{"compound": "YScIn₂N₄ (yttrium scandium indium nitride)", "space_group": "Cm, monoclinic", "method": "HSE03", "computed band gap [eV]": 1.93}
{"compound": "TiW3", "space_group": "Immm", "method": "PBEsol+DMFT", "computed band gap [eV]": 0.00}
{"compound": "KHI₂", "space_group": "I4/mcm, tetragonal", "method": "sX-LDA", "volume [Å³ per atom]": 31.6}
{"compound": "Pb3S2Se", "space_group": "C2/c", "system": "-2.4% biaxial strain in the (001) plane", "method": "PET-OMat-S (machine-learned potential)", "energy relative to the unstrained cell [meV/atom]": 6.416, "mean in-plane stress, positive in tension [GPa]": -1.551}
{"compound": "InAl2NP2", "space_group": "P3m1", "method": "GGA-PBEsol", "lowest optical phonon at the zone centre (negative if imaginary) [cm⁻¹]": 71.04}
{"compound": "BeZn₃SSe₃", "space_group": "P3m1, trigonal", "method": "r2SCAN+D4", "formation energy [eV per atom]": -0.88}
{"compound": "YPt₃P (yttrium platinum phosphide)", "space_group": "P4mm, tetragonal", "method": "mBEEF", "volume [Å³ per atom]": 16.9}
{"compound": "WHf₃Se₈ (tungsten hafnium selenide)", "space_group": "P6̄m2, hexagonal", "method": "r2SCAN-L", "remark": "doubtful: it includes the strain energy of another functional's geometry", "formation energy [eV per atom]": -1.07}